First-principles data

Q: What does optB88-vdW//r²SCAN+rVV10 give for the reaction Ru(tmm)(CO)3 → Ru(tmm)(CO)2* + CO (Ru(tmm)(CO)3 = tricarbonyl(trimethylenemethane)ruthenium) at a full inhibitor layer of tris(dimethylamino)(methyl)silane (bound by SiMe(NMe2)3 + H* → SiC5H15N2* + C2H7N; 0.7 per nm²) on methylated a-SiO2 slab modeling SiOCH, bearing 2.8 Si-CH3 groups and 1.4 OH groups per nm² (1.45 nm² surface unit cell) (remark: not checked against measurements; one patch of a glass that a learned potential made; the slab may have a lower form)?
A: The transition-state energy relative to the separated reactants is 1.12 eV, the surface reaction barrier starting from the adsorbed state is 1.89 eV, the ΔETS, inhibited minus uninhibited surface, each at its best site is 0.17 eV, the ΔE_rxn (separated reactants → adsorbed products) is 0.87 eV and the energy of the separated products relative to the separated reactants is 1.21 eV.